First-principles data

compound & space group & case & theory & remark & result \\
\hline
Ti4CoAl3 & Cm & +1% biaxial strain in the (001) plane, other dimensions held & HSE & - & DOS near E$_{F}$ (about ±0.2 eV) 0.520 states/eV per atom; strain energy 2.830 meV/atom; average of the two in-plane principal stresses (tension taken as positive) 2.883 GPa \\
HfNiSi$_{3}$ & Cmmm & - & r²SCAN+rVV10 & - & DOS near E$_{F}$ (about ±0.2 eV) 0.189 states/eV per atom \\
Ca2N2Br & C2/c & +1% biaxial strain in the (010) plane & r²SCAN & doubtful: the average over energy may be far from the value at the Fermi level itself, and can even change the other way & DOS near E$_{F}$ (about ±0.2 eV) 0.353 states/eV per atom \\
monoclinic BaBiO3 & C2/m & - & WC & - & DOS near E$_{F}$ (about ±0.2 eV) 0.095 states/eV per atom \\
KAg$_{3}$F$_{6}$ & Cmmm & - & r²SCAN & - & DOS near E$_{F}$ (about ±0.2 eV) 0.442 states/eV per atom \\
Cr2Mn3Al & P4/mmm & at 10 GPa & GGA-PBEsol & - & DOS near E$_{F}$ (about ±0.2 eV) 0.681 states/eV per atom \\
Cs$_{2}$NbBr$_{6}$ & C2/m & on the lattice of Tl2NbBr6 & MS-B86bl & - & DOS near E$_{F}$ (about ±0.2 eV) 1.084 states/eV per atom \\
VS & Pnma & +0.8% uniaxial strain along [100] & GGA-PBEsol & - & DOS near E$_{F}$ (about ±0.2 eV) 0.905 states/eV per atom; strain energy 0.313 meV/atom; uniaxial normal stress (compression negative) 0.959 GPa \\
V$_{6}$Ga$_{2}$C & I4/mmm & - & PBEsol+SOC & - & DOS near E$_{F}$ (about ±0.2 eV) 0.841 states/eV per atom \\
Co4PdCu & P-6 & - & GGA-PBEsol & - & DOS near E$_{F}$ (about ±0.2 eV) 0.935 states/eV per atom; spin polarization ratio near the Fermi energy -69.20 %; highest spin magnetic moment among all atomic sites 1.725 Bohr magnetons; MAE per atom (> 0 for easy axis) 0.047 meV/atom; magnetocrystalline anisotropy energy density (positive for an easy axis) 0.658 MJ/m³; orbital magnetic moment μ$_{L}$ of the most magnetic species 0.074 Bohr magnetons \\
AlCu$_{7}$ & P2/m & - & BEEF-vdW & - & DOS near E$_{F}$ (about ±0.2 eV) 0.285 states/eV per atom \\
Al5N2PAs2 & R3m & - & rSCAN & - & DOS near E$_{F}$ (about ±0.2 eV) 0.037 states/eV per atom \\
InGa$_{3}$N$_{3}$Sb & Cm & - & GGA-PBEsol & - & DOS near E$_{F}$ (about ±0.2 eV) 0.176 states/eV per atom \\
Ag2Zn5Al & I4/mmm & started as I4/mmm & r²SCAN-L & - & DOS near E$_{F}$ (about ±0.2 eV) 0.312 states/eV per atom \\
WSn$_{2}$S$_{6}$ & C2/m & +2% uniaxial strain along [010], other dimensions held & r²SCAN+rVV10 & - & DOS near E$_{F}$ (about ±0.2 eV) 0.426 states/eV per atom; strain energy 2.841 meV/atom; uniaxial normal stress (compression negative) 2.244 GPa \\
Ga2Al2N3P & Cm & +2% uniaxial strain along [001] & r²SCAN & - & DOS near E$_{F}$ (about ±0.2 eV) 0.025 states/eV per atom; strain energy 3.350 meV/atom; uniaxial normal stress (compression negative) 4.245 GPa \\
CrB-type NbB & Cmcm & +1% uniaxial strain along [100] & LDA & - & DOS near E$_{F}$ (about ±0.2 eV) 0.246 states/eV per atom; mean magnitude of the group velocity on the Fermi surface 5.774 10⁵ m/s \\
VCrIr$_{6}$ & P4/mmm & - & LDA & - & DOS near E$_{F}$ (about ±0.2 eV) 0.765 states/eV per atom; spin polarization ratio near the Fermi energy 37.73 %; highest spin magnetic moment among all atomic sites 1.604 Bohr magnetons \\
As$_{2}$Te$_{5}$ & C2/m & - & optB88-vdW & - & DOS near E$_{F}$ (about ±0.2 eV) 0.133 states/eV per atom \\
CuPdNi$_{2}$Al$_{2}$ & Amm2 & - & LDA & - & DOS near E$_{F}$ (about ±0.2 eV) 0.465 states/eV per atom \\
YCo$_{2}$B$_{2}$ & I4/mmm & on the lattice of YCo2P2 & HSE & - & DOS near E$_{F}$ (about ±0.2 eV) 0.246 states/eV per atom \\
LuInSn2 & P4/nmm & - & optB86b-vdW & - & DOS near E$_{F}$ (about ±0.2 eV) 0.438 states/eV per atom \\
FeNi$_{2}$Al$_{4}$ & I4/mmm & - & PBEsol+SOC & - & DOS near E$_{F}$ (about ±0.2 eV) 0.498 states/eV per atom; highest spin magnetic moment among all atomic sites 0.933 Bohr magnetons; magnitude of the largest atomic orbital magnetic moment 0.017 Bohr magnetons \\
FeTi$_{2}$Si$_{2}$ & P4/mbm & +1.5% biaxial strain in the (100) plane & LDA & - & DOS near E$_{F}$ (about ±0.2 eV) 0.828 states/eV per atom; highest spin magnetic moment among all atomic sites 0.029 Bohr magnetons \\